* Mn$_{2}$FeAl [Pmmm]: r2SCAN 3d orbital population per Mn atom (occupied states) 5.7, Mn 3d-band center vs. E$_{F}$ (occupied states) -2.61 eV, 3d orbital population per Fe atom (occupied states) 6.8, Fe 3d-band center vs. E$_{F}$ (occupied states) -2.43 eV, 3p orbital population per Al atom (occupied states) 2.7, Al 3p-band center vs. E$_{F}$ (occupied states) -3.49 eV
* CuCoCrF6 [P-31c]: r2SCAN+U 3d orbital population per Cu atom (occupied states) 9.8, occupied Cu 3d band center relative to the valence band maximum -0.49 eV, 3d orbital population per Co atom (occupied states) 7.1, occupied Co 3d band center relative to the valence band maximum -5.10 eV, 3d orbital population per Cr atom (occupied states) 3.9, occupied Cr 3d band center relative to the valence band maximum -4.81 eV
* Mo$_{3}$Co$_{3}$C [Fd$\bar{3}$m]: r2SCAN 4d orbital population per Mo atom (occupied states) 5.2, Mo 4d-band center vs. E$_{F}$ (occupied states) -2.96 eV, 3d orbital population per Co atom (occupied states) 7.7, Co 3d-band center vs. E$_{F}$ (occupied states) -2.85 eV, 2p orbital population per C atom (occupied states) 3.2, C 2p-band center vs. E$_{F}$ (occupied states) -5.01 eV
* ZrNb$_{4}$Mn$_{5}$ [P4/mmm]: r2SCAN 4d orbital population per Zr atom (occupied states) 3.3, Zr 4d-band center vs. E$_{F}$ (occupied states) -1.87 eV, 4d orbital population per Nb atom (occupied states) 4.3, Nb 4d-band center vs. E$_{F}$ (occupied states) -2.73 eV, 3d orbital population per Mn atom (occupied states) 5.8, Mn 3d-band center vs. E$_{F}$ (occupied states) -2.27 eV
* SrLaAgZn [F$\bar{4}$3m]: r2SCAN 5d orbital population per La atom (occupied states) 2.8, La 5d-band center vs. E$_{F}$ (occupied states) -1.44 eV, 4f orbital population per La atom (occupied states) 0.1, La 4f-band center vs. E$_{F}$ (occupied states) -1.06 eV, 4d orbital population per Ag atom (occupied states) 9.8, Ag 4d-band center vs. E$_{F}$ (occupied states) -4.90 eV
* Cs$_{3}$Sc(AsO$_{4}$)$_{2}$ [P$\bar{3}$m1]: r2SCAN 5p orbital population per Cs atom (occupied states) 5.9, occupied Cs 5p band center relative to the valence band maximum -6.45 eV, 3d orbital population per Sc atom (occupied states) 1.2, occupied Sc 3d band center relative to the valence band maximum -2.87 eV, 4s orbital population per As atom (occupied states) 0.5, occupied As 4s band center relative to the valence band maximum -7.96 eV
* Ca$_{2}$CoRu$_{3}$Si$_{4}$ [P$\bar{4}$m2]: r2SCAN 3d orbital population per Co atom (occupied states) 8.1, Co 3d-band center vs. E$_{F}$ (occupied states) -1.67 eV, 4d orbital population per Ru atom (occupied states) 7.7, Ru 4d-band center vs. E$_{F}$ (occupied states) -2.55 eV, 3p orbital population per Si atom (occupied states) 3.0, Si 3p-band center vs. E$_{F}$ (occupied states) -3.45 eV
* LaCoRh$_{2}$B [P4/mmm]: r2SCAN 5d orbital population per La atom (occupied states) 2.2, La 5d-band center vs. E$_{F}$ (occupied states) -3.00 eV, 4f orbital population per La atom (occupied states) 0.3, La 4f-band center vs. E$_{F}$ (occupied states) -2.27 eV, 3d orbital population per Co atom (occupied states) 7.8, Co 3d-band center vs. E$_{F}$ (occupied states) -1.99 eV
* Mg$_{8}$AuGa$_{2}$ [Immm]: r2SCAN 5d orbital population per Au atom (occupied states) 9.8, Au 5d-band center vs. E$_{F}$ (occupied states) -5.29 eV, 4s orbital population per Ga atom (occupied states) 1.7, Ga 4s-band center vs. E$_{F}$ (occupied states) -6.53 eV, 4p orbital population per Ga atom (occupied states) 3.9, Ga 4p-band center vs. E$_{F}$ (occupied states) -2.57 eV
* CaBiNiO(PO$_{4}$)$_{2}$ [Pnma]: r2SCAN+U 6s orbital population per Bi atom (occupied states) 1.5, Bi 6s-band center vs. E$_{F}$ (occupied states) -8.55 eV, 6p orbital population per Bi atom (occupied states) 1.2, Bi 6p-band center vs. E$_{F}$ (occupied states) -5.16 eV, 3d orbital population per Ni atom (occupied states) 8.2, Ni 3d-band center vs. E$_{F}$ (occupied states) -2.97 eV
* MnPd$_{4}$Ag [Pmmm]: r2SCAN 3d orbital population per Mn atom (occupied states) 5.4, Mn 3d-band center vs. E$_{F}$ (occupied states) -3.19 eV, 4d orbital population per Pd atom (occupied states) 9.4, Pd 4d-band center vs. E$_{F}$ (occupied states) -2.36 eV, 4d orbital population per Ag atom (occupied states) 9.8, Ag 4d-band center vs. E$_{F}$ (occupied states) -4.31 eV
* LaPdGa$_{6}$ [P4/mmm]: r2SCAN 4s orbital population per Ga atom (occupied states) 1.0, Ga 4s-band center vs. E$_{F}$ (occupied states) -6.82 eV, 4p orbital population per Ga atom (occupied states) 2.0, Ga 4p-band center vs. E$_{F}$ (occupied states) -3.56 eV